{"formula": "hexagonal lanthanum(III) oxide", "sg": "P-3m1, No. 164", "case": "N on the O site, net spin 1 μB at charge +4 and 2 μB at charge +3, in a metastable form at charge +4", "xc": "DD-r²SCAN", "remark": "may be a broken-symmetry spin state; one charge is never the lowest (negative U); the host also self-traps holes; such values missed their lab check", "vertical photoionization energy for hole emission from charge state +4 [eV]": 1.82}
{"formula": "monoclinic ZrO2", "sg": "P21/c", "case": "As on O's site, on the O site with 3 Zr neighbours at a mean 2.09 Å, net spin 1 μB at charge +6 and 0 μB at charge +5, in a metastable form at charge +6", "xc": "HSE06 hybrid DFT", "remark": "it has rearranged away from the named sites; one charge is never the lowest (negative U); an unsure charge correction; the host also self-traps holes; such energies were too low in their lab check", "vertical photoionization energy for hole emission from charge state +6 [eV]": 1.33}
{"formula": "polar orthorhombic hafnium dioxide", "sg": "Pca21, No. 29", "case": "Zr on the Hf site, net spin 0 μB at charge 0 and 1 μB at charge -1", "xc": "r2SCAN meta-GGA", "remark": "such energies were too low in their lab check", "vertical photoionisation energy for electron release from charge state -1 [eV]": 1.01, "vertical luminescence energy for valence-band hole capture, initial defect charge -1 [eV]": 3.92}
{"formula": "cubic yttrium(III) oxide", "sg": "Ia-3, No. 206", "case": "Bi on the Y site, on the Y site with 6 O neighbours at a mean 2.28 Å, net spin 1 μB at charge -3 and 0 μB at charge -4", "xc": "r2SCAN meta-GGA", "remark": "one charge is never the lowest (negative U); it has rearranged away from the named sites; the same atoms are lower as another defect; such energies were too low in their lab check", "vertical photoionisation energy for electron release from charge state -4 [eV]": 1.19}
{"formula": "B1 magnesia", "case": "Os on the Mg site, net spin 0 μB at charge 0 and 1 μB at charge -1", "xc": "DD-r²SCAN", "remark": "such values missed their lab check", "vertical photoionisation energy for electron release from charge state -1 [eV]": 2.97, "vertical luminescence energy for valence-band hole capture, initial defect charge -1 [eV]": 5.65}
{"formula": "zinc-blende SiGe", "sg": "F-43m", "case": "vacancy of Si next to interstitial H, an ordered alloy, net spin 2 μB at charge -1 and 1 μB at charge -2", "xc": "HISS", "remark": "the spin is unsure; such values missed their lab check", "vertical photoionisation energy for electron release from charge state -2 [eV]": 0.39, "vertical luminescence energy for valence-band hole capture, initial defect charge -2 [eV]": 0.96, "vertical photoionization energy for hole emission from charge state -1 [eV]": 1.31}